* RhAs3 (Im-3): r2SCAN+rVV10 compression modulus 133 GPa [observed: bulk modulus 130 GPa (skutterudite)]
* Sc5HfN4 (C2/m): DFT (r2SCAN) compression modulus 152 GPa
* Pb2CdRuO6 (C2/m): DFT (r2SCAN) compression modulus 129 GPa
* Ca3RuO6 (P21/c): r2SCAN+U compression modulus 129 GPa
* La2AlGe2 (Immm): DFT (r2SCAN) compression modulus 70 GPa
* HfNi3 (Pmmn): r2SCAN+rVV10 compression modulus 201 GPa
* AuPO4 (C2/c): r2SCAN+rVV10 compression modulus 38 GPa
* Fe3GaSi2 (P4/mmm): DFT (r2SCAN) compression modulus 248 GPa
* Sm2(SeO3)3 (samarium selenite) (P-1): DFT (r2SCAN) compression modulus 42 GPa
* SrMn2F6 (Pnma): r2SCAN+U+rVV10 compression modulus 80 GPa
* double perovskite Y2CoMnO6: DFT (r2SCAN) compression modulus 195 GPa
* TaRu7 (P-6m2): DFT (r2SCAN) compression modulus 313 GPa